α-cristobalite SiO2(101) with 4.9 single silanols per nm², Hf atom (in C6H18HfN3OZn; bonded to O and 3 N) of the adsorbed product of the step Zn-O-H* + Hf(NMe2)4 → Zn-O-Hf(NMe2)3* + HNMe2 (earlier: ZnMe2 binds at O-H and loses Me as CH4, then H2O replaces the grafted group's Me with OH, releasing CH4), coverage 0.61 per nm² by PBEsol ΔSCF on r2SCAN+rVV10 geometries (remark: its lab check passed, but had no case like this; its calibration, in a metal, may not carry over; the product may have lower forms; less sure for a transition metal in a compound) -> core-level Hf 4f7/2 binding energy (from the vacuum level of the adsorbate-free surface, calibrated to one measured line) 20.77 eV
the reaction Al(N(CH3)2)2Cl* → Al(N(CH3)2)Cl* + N(CH3)2* on Al-terminated γ-TiAl(110) by RPBE//rev-vdW-DF2 (remark: this method puts whole depositions too far uphill) -> reaction energy (each species adsorbed separately) 0.03 eV
gas-phase reaction ZnH(nPr) → ZnH2 + propene by CCSD(T)//PBE0-D3(BJ) (remark: not checked against measurements) -> reaction enthalpy at 298 K 102.4 kJ/mol
B-Nb2O5 (space group C2/c), As on Nb's site by HSE06 hybrid DFT (remark: the carriers may be the host's own; a charge may not be stable; the host's gap is unsure) -> transition level above valence band (+4/0) 1.17 eV, transition level below conduction band (+4/0) 3.00 eV
OsAl (space group Pm-3m), Cl trapped at a vacancy of Al by r2SCAN+rVV10 on rescaled r2SCAN geometries (remark: not checked against measurements; the lone vacancy reconstructs, with one Os atom moved from its own site to a site of Al) -> log10 of the vacancies per host atom needed to trap half of the Cl (100 °C) -63.6, log10 of the vacancies per host atom needed to trap half of the Cl (400 °C) -35.5, log10 of the vacancies per host atom needed to trap half of the Cl (800 °C) -22.6
Ni_6 cluster on 1L-MoS2, lowest heaped or upright form by r2SCAN+rVV10 -> shortest Ni-Ni distance within the cluster 2.31 Å, shortest distance to a surface S atom 2.07 Å, net Bader charge on the cluster 1.61 e, net Hirshfeld spin moment on the cluster 0.3 μB, adhesion energy against the free cluster frozen in this shape (positive if bound) 10.74 eV
amorphous indium gallium zinc oxide with an atomic ratio of In:Ga:Zn = 2:3:1, In atom (neighbours O at 2.11, 2.11, 2.13, 2.21, 2.24 and 2.39 Å; nearest metal Ga at 2.87 Å; 4.83 Å from the defect) at an O vacancy (charge +1; the missing O was bonded to 2 In and 2 Ga; nearest metals In at 2.0 Å, In at 2.4 Å, Ga at 2.4 Å, Ga at 2.7 Å and Zn at 3.1 Å) by HSE06 on r2SCAN geometries (remark: not checked against measurements; a learned potential made the glass; it may ionize in a larger cell; this method's Ga and In couplings were 30 to 70% too small in two measured radicals; the isotropic part lacks core polarization; this form is never the stable one in HSE06) -> isotropic ¹¹⁵In hyperfine coupling 93.0 MHz, principal ¹¹⁵In hyperfine value (smallest in size) 92.0 MHz, principal ¹¹⁵In hyperfine value (middle in size) 92.0 MHz, principal ¹¹⁵In hyperfine value (largest in size) 95.0 MHz
Ge (space group Fd-3m), interstitial gold at an intrinsic stacking fault on the (111) plane, charge +1 by PBEsol on rescaled r2SCAN geometries (VASP) (remark: not checked against measurements; the reference site may not be converged) -> segregation energy (on the lowest site in the fault, negative if bound) -0.248 eV